At the r2SCAN+rVV10 level, the (001) surface of C3H10N2TeZn (Pbcm) (ending in H over H and N, from the bulk band edges) shows an EA of 0.7 eV.